compound & space group & case & functional & remark & result & observed \\
\hline
Nb4GaC2 & R-3m & neutral niobium vacancy defect (site 2 of 2), 28-atom supercell, elemental reference states & MACE-MPA-0 (machine-learned potential) & - & formation energy 3.41 eV & - \\
K2CaSn2S4 & C2/m & - & LDA & - & computed widest gap near the Fermi level 1.013 eV; computed gap between filled and empty levels 1.013 eV & - \\
Ca4Ga8SnGe3 & I4/mmm & - & PBEsol & - & formation energy -0.34 eV/atom & - \\
Sr2OTe & Cmcm & - & SevenNet-l3i5 (machine-learned potential) & - & formation energy -2.20 eV/atom & - \\
Cs2Rb3CuSb2 & R3m & - & TPSS & doubtful: it includes the strain energy of another functional's geometry & energy of mixing from Cs5CuSb2 and Rb5CuSb2 in the R-3m structure -10.24 meV/atom & - \\
MgCuP(110) slab & F-43m & 8.2 Å thick & N12-SX & - & electron affinity 2.58 eV & - \\
RhCo2Ni & P3m1 & - & r2SCAN & - & magnetic moment 1.27 μB/atom & - \\
V6CuAg3 & Amm2 & - & r2SCAN & - & mean distance from Ag to its 14 nearest neighbours 2.895 Å & - \\
RuPdSi4 & R-3m & aluminum atom occupying a silicon lattice site (4-fold site), doped with 25% aluminum & LDA & - & density of states within about 0.4 eV of the Fermi level 0.499 states/eV per atom & - \\
SiGe3O8 & P2_12_12 & - & r2SCAN & - & electron effective mass 0.48 m_e & - \\
NbS2 & R-3m & - & PBEsol+DMFT & - & largest lasting moment of a d shell in the paramagnet 0.148 μB; largest instantaneous moment of a d shell 1.676 μB; mass enhancement of the quasiparticles 1.113 & - \\
La3Au3Sb4 & I-43d & Bi substituting for Sb, 1 in 16 & PBEsol & - & substitution energy 0.34 eV & - \\
MgZnW2N4 & Imm2 & - & HSE06 & - & computed band gap 1.22 eV & - \\
Mg2Ir2LiZn3 & C222 & - & TM & doubtful: the cell and its end members may not have kept one structure & energy of mixing from MgIrZn2 and MgIrLi2 in the I4/mmm structure -18.15 meV/atom & - \\
CsK2Sb & Fm-3m & (110) surface, 9.1 Å film & HSE06 & - & computed band gap 0.56 eV & CsK2Sb (cubic, AlCu2Mn type, Fm-3m): band gap = 1.0 eV (p-type) \\
RuNbO4(110) slab & I4_1md & 7.2 Å thick & r2SCAN & - & work function 6.16 eV & - \\